Simulation summary

| Formula | System | Functional | Remark | a_iso(¹¹B) [MHz] | ¹¹B anisotropic hyperfine constant b (A∥ = a + 2b) [MHz] |
|---|---|---|---|---|---|
| c-BN | carbon–carbon complex (CB–CB), charge -1, spin 1/2, about C1 symmetry, nucleus: B with 4 N at 1.47 to 1.58 Å, 2.86 Å from the atom with the most spin | r²SCAN on HSE06 geometries | this charge is never the stable one; in a test radical the isotropic part was over 25% off the all-electron value | -9.54 | 1.47 |